Calculated properties

| crystal | space group | method | minimum optical phonon frequency ω_min at the Γ point (imaginary modes negative) [1/cm] |
|---|---|---|---|
| BeMg2Se3 | #9 | HSE | 68.10 |